SCAN+rVV10 predicts that a (11-20) slab of AlAuHf [P6_3/mmc] (6.7 Å thick) (remark: doubtful: it includes the strain energy of another functional's geometry) has a surface energy of 2.15 J/m².

N12 predicts that a (100) slab of CuPtSrAs2 [P4/nmm] (8.7 Å thick) (remark: doubtful: it includes the strain energy of another functional's geometry) has a surface energy of 0.76 J/m².

PET-OMat-S (machine-learned potential) gives a (100) slab of CoI2O6 [P2_1] (10.8 Å thick) a surface energy of 0.48 J/m².

r2SCAN+SOC gives a (101) slab of AlTa2 [I4/mcm] (5.9 Å thick) a surface energy of 2.55 J/m².